DFT results

| compound | symmetry | case | functional | result |
|---|---|---|---|---|
| As26Ga27N | P1, no. 1 | - | HSE06 | cell volume per atom 22.4 Å^3/atom |
| strontium iron iridium oxide Sr2FeIrO6 | P-1, no. 2 | (010) surface plane | RPBE | O adsorption energy (RPBE) 1.287 eV |
| BIn32P31 | P-43m, no. 215 | (210) surface plane | r2SCAN | γ_surf 0.89 J/m^2 |
| vanadium molybdenum carbide VMo2C2 | R-3m, no. 166 | - | r2SCAN | formation energy from the elements -0.25 eV/atom |
| holmium cadmium sulfide Ho4CdS2 | Cmcm, no. 63 | neutral sulfur vacancy defect (VS), sulfur chemical potential at its upper limit | r2SCAN | defect formation enthalpy ΔH_f 5.02 eV |
| nickel palladium germanide NiPdGe2 | P21/m, no. 11 | - | r2SCAN | H adsorption energy (r2SCAN) -0.20 eV |
| gold titanium nitride AuTi5N4 | P63/mmc, no. 194 | neutral nitrogen vacancy defect (VN), nitrogen chemical potential at its upper limit | r2SCAN | defect formation enthalpy ΔH_f 2.98 eV |
| HSbTi3 | Pm-3m, no. 221 | (111) surface plane | r2SCAN | E_vac − E_F 3.98 eV |